DFT results

Crystal; Functional; Remark; in-plane (⊥ c) coefficient of linear thermal expansion at 300 K [ppm/°C]; Linear thermal expansivity along c at 300 K [ppm/°C]; experiment
4H-copper; DFT (PBEsol); doubtful: the k-mesh, or the interpolation on it, may be too coarse; 13.23; 15.80; Cu (Fm-3m): linear thermal expansion coefficient = 17 10⁻⁶/K (annealed), linear thermal expansion coefficient = 16.8 10⁻⁶/K (OFHC copper)